YTi3Pd12 (P4/mmm, tetragonal), neutral Pd vacancy (site 5 of 5), 32-atom cell, from the pure elements / TM (remark: doubtful: it includes the strain energy of another functional's geometry) / E_form: 2.60 eV
Y2TaPd9 (P4/mmm, tetragonal), neutral Y vacancy, 24-atom cell, from the pure elements / PET-MAD-S 1.6 (machine-learned potential) / E_form: 4.49 eV
In3Te (R-3m, rhombohedral), neutral C interstitial defect, 28-atom cell, from the pure elements / DFT-PBEsol / E_form: 3.04 eV
Mn2FePt2Ni7 (Cmmm), neutral Mn vacancy, 24-atom cell, from the pure elements / DFT (r2SCAN) / E_form: 2.77 eV
Zr6RuBi2 (P31m, trigonal), neutral Zr on the Bi site, 27-atom cell, from the pure elements / SevenNet-l3i5 (machine-learned potential) / E_form: 1.58 eV
Co4NiCu (P-6, hexagonal), neutral Cu vacancy, 36-atom cell, from the pure elements / MACE-MPA-0 (machine-learned potential) / E_form: 1.32 eV
SrAg2Al5 (Immm), neutral Sr vacancy, 32-atom cell, from the pure elements / DFT (r2SCAN) / E_form: 3.06 eV
Hg3Zn2SeTe4 (Imm2, orthorhombic), neutral Zn vacancy (next to 4 Te), 30-atom cell, from the pure elements / BLYP (remark: doubtful: it includes the strain energy of another functional's geometry) / E_form: 1.57 eV
K2AgVS4 (C2/c, monoclinic), neutral interstitial S, 32-atom cell, from the pure elements / PET-OMAD-S (machine-learned potential) / E_form: 0.83 eV
LaZn3N3 (P63/mmc), neutral Zn vacancy (3-fold site), 42-atom cell, from the pure elements / BLYP (remark: doubtful: it includes the strain energy of another functional's geometry) / E_form: 3.27 eV
Nb5W3 (P4/mmm, tetragonal), neutral W vacancy (site 1 of 2), 32-atom cell, Nb-rich / hybrid DFT (HSE06) (remark: doubtful: it includes the strain energy of another functional's geometry) / E_form: 2.79 eV
TaNb3Mo4 (Pmmm, orthorhombic), neutral Mo vacancy (next to 4 Nb and 4 Ta), 32-atom cell, from the pure elements / PET-OMAD-S (machine-learned potential) / E_form: 2.82 eV
HfZr3S4Se4 (P3m1, trigonal), neutral Se vacancy (next to 1 Hf and 2 Zr), 36-atom cell, from the pure elements / N12 (remark: doubtful: it includes the strain energy of another functional's geometry) / E_form: 2.34 eV
ZrMnRh2 (P4/mmm, tetragonal), neutral Mn vacancy, 32-atom cell, from the pure elements / DFT-PBEsol (remark: not the ground state) / E_form: 1.60 eV
TiRhCoIn (I-4m2, tetragonal), neutral Rh vacancy, 32-atom cell, from the pure elements / MACE-MPA-0 (machine-learned potential) / E_form: 1.32 eV
Ba2Zr6O13 (C2/m, monoclinic), neutral O vacancy (site 1 of 7), 42-atom cell, from the pure elements / DFT-PBEsol / E_form: 5.84 eV